First-principles data

crystal  symmetry  system  method  remark  result  lab value
TaNbS<sub>5</sub>  P1  -  GGA-PBE  -  hole conductivity effective mass (directional harmonic mean) 1.772 m_e  -
Cd4Zn3SeTe6  R3m  -  PET-MAD-S 1.6 (machine-learned potential)  -  elastic stiffness coefficient c<sub>44</sub> 14.90 GPa  -
Li<sub>6</sub>CoMnN<sub>4</sub>  I222  under biaxial strain of +1.5% in the (001) plane, other dimensions fixed  PET-OMat-S (machine-learned potential)  -  energy relative to the unstrained structure 3.171 meV/atom; ⟨σ<sub>∥</sub>⟩ (tension positive) 3.643 GPa  -
Nb<sub>2</sub>Se<sub>5</sub>  I4/mmm  -  RPBE  -  mean atomic volume 41.9 Å^3/atom  -
ScAlO<sub>3</sub> (scandium orthoaluminate)  R3  ordering with R3 symmetry, 50% of pairs unlike  rigid-ion Morse (force field)  -  G<sub>H</sub> 96.70 GPa; Hill-averaged Young's modulus 255.2 GPa; maximum phonon frequency at Γ (simulation cell) 856.5 cm^-1; energy difference ΔE with respect to the R3c ordered configuration 12.47 meV/atom  ScAlO3 (perovskite, Pnma): shear modulus = 140 GPa (isotropic aggregate value)
MoSn<sub>2</sub>  P6<sub>4</sub>22  -  MACE-MPA-0 (machine-learned potential)  -  elastic stiffness coefficient c<sub>44</sub> 48.34 GPa  -
vacancy-ordered double perovskite cesium hexaiodoplatinate(IV)  -  ε<sub>biax</sub> = +1.6% in the (111) plane  GGA-PBEsol  -  energy relative to the unstrained structure 1.349 meV/atom; ⟨σ<sub>∥</sub>⟩ (tension positive) 0.329 GPa  -
NbW<sub>2</sub>MoS<sub>8</sub>  Pmm2  -  GGA-PBEsol  -  DOS near E<sub>F</sub> (about ±0.4 eV) 0.229 states/eV per atom  -
InAlAsBi  Pmm2  +2.4% shear, axes [010] and [001]  RPBE  -  computed electronic band gap 0.00 eV  -
PbZrO<sub>3</sub> (lead(II) zirconate)  Cmcm  -  GGA-PBE  -  computed electronic band gap 2.09 eV  -
RuRh3Co2  C2/m  +1.2% biaxial strain in the (001) plane  GGA-PBEsol  -  longest Ru–X distance (X = first-shell neighbor) 2.664 angstrom; ε<sub>zz</sub> (z normal to the (001) plane) -0.554 %  -
Pt2GaAl2  P3m1  -  PET-OMat-S (machine-learned potential)  -  G<sub>H</sub> 62.79 GPa; Hill-averaged Young's modulus 164.5 GPa; elastic stiffness coefficient c<sub>11</sub> 218.3 GPa; elastic stiffness coefficient c<sub>12</sub> 102.3 GPa; elastic stiffness coefficient c<sub>13</sub> 103.1 GPa; elastic stiffness coefficient c<sub>33</sub> 249.9 GPa  -
ordered ZrPCl<sub>0.5</sub>Br<sub>0.5</sub>  -  2D form, isotropic in-plane strain of +1%  GGA-PBEsol  -  computed direct gap E<sub>g</sub>,dir 0.955 eV  -
W₂NbGeSi₅  No. 107  -  PET-MAD-S 1.6 (machine-learned potential)  without LO-TO splitting  highest-frequency Γ mode without LO–TO splitting 430 cm^-1  -
Ga<sub>2</sub>AlPAs<sub>2</sub>  Imm2  ε<sub>biax</sub> = +0.5% in the (001) plane  PET-OMat-S (machine-learned potential)  -  mean atomic volume 22.8 Å^3/atom  -
ZrSi<sub>5</sub>Ge<sub>6</sub>  Cm  -  GGA-PBEsol  -  mean atomic volume 20.8 Å^3/atom  -
Lu<sub>2</sub>NAs  P3m1  -  GGA-PBEsol  doubtful  formation energy from the elements -1.13 eV/atom  -
ZnF<sub>2</sub> (zinc(II) fluoride)  Pbcn  -  GGA-PBE  -  conduction-band effective mass 0.42 m_e  -
Y<sub>2</sub>Bi<sub>2</sub>AsCl  P3m1  in the unit cell of Y<sub>2</sub>Bi<sub>2</sub>PCl  r²SCAN+rVV10  -  DOS near E<sub>F</sub> (about ±0.4 eV) 0.637 states/eV per atom  -
ordered PbTi<sub>0.5</sub>Hf<sub>0.5</sub>O<sub>3</sub>  Amm2  pressure: 3 GPa  GGA-PBE  doubtful  conduction-band effective mass 1.01 m_e  -
SrPbSe<sub>2</sub>  R-3m  in the unit cell of CaPbSe<sub>2</sub>  MACE-MPA-0 (machine-learned potential)  without LO-TO splitting  highest-frequency Γ mode without LO–TO splitting 156 cm^-1  -
Li<sub>3</sub>Ag<sub>2</sub>F<sub>5</sub>  Immm  ε<sub>biax</sub> = +0.8% in the (001) plane  GGA-PBEsol  -  conduction-band effective mass 0.89 m_e  -
Ca<sub>4</sub>CrRe<sub>2</sub>O<sub>12</sub>  R-3m  -  PBE+U  -  largest local spin magnetic moment μ<sub>spin</sub> 2.730 Bohr magnetons  -
In4Sb3P  P-43m  -  PET-OMat-S (machine-learned potential)  -  mean atomic volume 33.8 Å^3/atom  -